Computed values

[r²SCAN on HSE06 geometries] θ-Al2O3 (C2/m), point defect N_{O}, charge +2, spin 1/2, on the O site with 3 Al at a mean 1.83 Å, about C1 symmetry, nucleus: Al with 4 O at 1.72 to 1.85 Å, 2.7 Å from the atom with the most spin: quadrupole coupling eQVzz/h of ²⁷Al = 13.0 MHz, net spin on the atom (in its Voronoi cell) = 0.001 electrons
[r²SCAN on HSE06 geometries] wurtzite AlN (P63mc), Al on N's site, charge +3, spin 1/2, about C1 symmetry, nucleus: Al with 4 N at 1.84 to 1.90 Å, 4.57 Å from the atom with the most spin (remark: this charge is never the stable one): quadrupole coupling eQVzz/h of ²⁷Al = -5.24 MHz, net spin on the atom (in its Voronoi cell) = 0.008 electrons